We ran optB88-vdW//r2SCAN+rVV10 on the reaction Ru(acac)2(CO)2 → Ru(acac)(CO)2* + acac* (Ru(acac)2(CO)2 = bis(acetylacetonato)dicarbonylruthenium) on bare Ru(0001) (1.57 nm² cell) (remark: r2SCAN+rVV10 missed its lab check on barriers; a higher saddle may lie on the way; crowded by its periodic images) and found that its transition-state energy (relative to the separated reactants) is -2.61 eV.

When the reaction Cl* + H* → HCl(g) (recombinative desorption) at neighbouring atoms of two dimers in one row (Si-Cl and Si-H) on otherwise clean Si(001)-2×1 with one Ga atom as the first atom's dimer partner (in-plane supercell area 2.36 nm²) is calculated with transition-state theory on rev-vdW-DF2//r2SCAN+rVV10 (remark: r2SCAN+rVV10 missed its lab check on barriers; the products lie above the transition state), the log10 of the rate constant of crossing the barrier in s⁻¹ (400 °C) is -4.0, the log10 of the rate constant of crossing the barrier in s⁻¹ (600 °C) is 0.1, the log10 of the rate constant of crossing the barrier in s⁻¹ (800 °C) is 2.6 and the log10 of the rate constant of crossing the barrier in s⁻¹ (1000 °C) is 4.4.

We ran r2SCAN with half a core hole on an O atom (neighbours Ga at 1.85 Å (which has 4 O), In at 2.15 Å (6 O), In at 2.20 Å (5 O), In at 2.54 Å (6 O)) in amorphous InGaZnO_x (In/Ga/Zn molar ratio 4/1/1) (quenched structure 1, no defects, broadening of 1 eV, energy axis shifted so the ZnO peak matches experiment) (remark: not checked against measurements; a learned potential made the glass) and found that its peak cross-section of the O K-edge absorption (1st of 2 peaks) is 0.87 Mb and its peak cross-section of the O K-edge absorption (2nd of 2 peaks) is 1.16 Mb.

When a shorted capacitor of tetragonal (P4mm) BaTiO3 (001) between SrO-ended SrRuO3(001) electrodes (17 cation planes thick, ending in TiO2, at -3% biaxial strain, cubic perovskite SrRuO3 strained to fit the film, abrupt single-domain model) is calculated with spin-polarized r2SCAN+rVV10 on geometries relaxed without spin (remark: the same calculation in r2SCAN+rVV10 missed its lab check; sensitive to spin; carriers spilled into the film in r2SCAN+rVV10, so barriers and fields reflect a pinned band edge, not the interface; includes any change in the interface's bonding), the change in the electron barrier on polarization switching (pointing away from the electrode minus toward it) is 1.23 eV.

We ran rev-vdW-DF2 on CH3C(CH3)N* → CH3C(CH2)N* + H* on Co/Si-terminated CoSi(100) (remark: not checked against measurements) and found that its reaction energy (each species adsorbed separately) is 0.58 eV.

We ran HSE06 on substitutional tungsten on the aluminum site (W_Al) in zincblende AlP [F-43m, cubic] (remark: spin-orbit coupling matters here, and is left out; less sure for a partly filled d or f shell) and found that its transition level above valence band (+1/0) is 1.64 eV and its transition level below conduction band (+1/0) is 0.64 eV.

We ran HSE06 (relaxed in HSE06) + transition-state theory with r2SCAN prefactors on an O vacancy in amorphous In-Ga-Zn oxide (In:Ga:Zn = 4:2:3) (168-atom sample no. 6) (remark: a learned potential made the glass; not checked against measurements; corrected for the glass's own relaxation) and found that its log10 of the defect's diffusivity in cm²/s (at 100 °C, Fermi level at the conduction band minimum, with trapping at charge 0) is -17.4, its log10 of the defect's diffusivity in cm²/s (at 200 °C, Fermi level at the conduction band minimum, with trapping at charge 0) is -13.8, its log10 of the defect's diffusivity in cm²/s (at 300 °C, Fermi level at the conduction band minimum, with trapping at charge 0) is -11.6 and its log10 of the defect's diffusivity in cm²/s (at 400 °C, Fermi level at the conduction band minimum, with trapping at charge 0) is -10.1.

When the elementary step CCHCHCHCHC* + O* → CCHCHCHCC* + OH* on Ir(111) is calculated with rev-vdW-DF2, the C-H distance in the transition state (breaking bond) is 1.33 Å, the H-O distance in the transition state (forming bond) is 1.28 Å, the magnitude of the transition state's imaginary frequency (rigid slab) is 1292 cm-1, the net Bader charge on the adsorbate in the transition state is -1.25 e and the zero-point correction to the forward barrier is -0.15 eV.

When the gas-phase ion-pair formation e⁻ + Zr(OMe)4(CO) → Zr(OMe)4⁻ + CO⁺ + e⁻ is calculated with r2SCAN-D4//ωB97X-D3(BJ) (remark: not checked against measurements), the thermochemical threshold energy at 0 K is 14.30 eV.

We ran HSE06 on r2SCAN+rVV10 geometries on Ce-doped orthorhombic Pbcn HfO2 with 3.12% of cation sites doped (zero external stress, random alloy modelled by one Hf31CeO64 SQS) (remark: not checked against measurements) and found that its computed band gap (counting any defect levels) is 4.32 eV.

We ran rev-vdW-DF2 on an adlayer of N(CH3)2 on Hf/N-terminated HfN(100) (1.03 nm² cell) (remark: not checked against measurements; the program warned about an electronic state) and found that its mean formation energy per adsorbate (1.0 per nm², against CH4(g), NH3(g) and H2(g)) is 0.61 eV, its mean formation energy per adsorbate (1.9 per nm², against CH4(g), NH3(g) and H2(g)) is 0.57 eV, its mean formation energy per adsorbate (2.9 per nm², against CH4(g), NH3(g) and H2(g)) is 0.52 eV, its mean formation energy per adsorbate (3.9 per nm², against CH4(g), NH3(g) and H2(g)) is 0.52 eV, its mean formation energy per adsorbate (4.9 per nm², against CH4(g), NH3(g) and H2(g)) is 0.55 eV and its mean formation energy per adsorbate (5.8 per nm², against CH4(g), NH3(g) and H2(g)) is 0.89 eV.

When substitutional chromium on the hafnium site (Cr_Hf) in HfZrO4 [P-1, triclinic] (ordered phase of the alloy) is calculated with HSE06 (remark: less sure for a partly filled d or f shell; the host's gap may be too narrow; this method missed its lab check), the transition level above valence band (+2/+1) is 0.40 eV, the transition level below conduction band (+2/+1) is 5.05 eV, the transition level above valence band (+1/0) is 0.86 eV, the transition level below conduction band (+1/0) is 4.59 eV, the transition level above valence band (0/-1) is 1.52 eV and the transition level below conduction band (0/-1) is 3.93 eV.

We ran one-shot HSE06 on r2SCAN+rVV10 orbitals and geometries on a slab model of the orthorhombic Pca21 HfO2 (101) surface (free-standing, 8 cation layers) (P_s along c, 1 × (OH⁻ on the + face, H⁺ on the − face) adsorbed per cell of area 36 Å²) (remark: not checked against measurements; sensitive to the arrangement of H; the k-mesh can miss a band edge) and found that its electron affinity (from the bulk band edge, polarization's positive face) is 0.96 eV and its electron affinity (from the bulk band edge, polarization's negative face) is 0.76 eV.

When the gas-phase reaction Al(CH3CH(CH3)O)I2 → Al(CH3CH(CH3)O)I + I is calculated with PBE0-D3(BJ) (remark: not checked against measurements), the reaction enthalpy at 298 K is 324.7 kJ/mol and the reaction entropy at 298 K and 1 bar is 137 J/(mol K).

We ran rev-vdW-DF2 on SiH2Cl2* → SiHCl2* + H* on Si/Ti-terminated Ti5Si3(0001) (remark: not checked against measurements; the program warned about an electronic state) and found that its reaction energy (each species adsorbed separately) is -1.22 eV.

When the Σ17 (223)[1-10] symmetric tilt grain boundary in fluorite NiSi2 is calculated with RPBE (remark: not checked against measurements; a lower structure may exist; may depend on the cell's size), the work of separation is 1.30 J/m².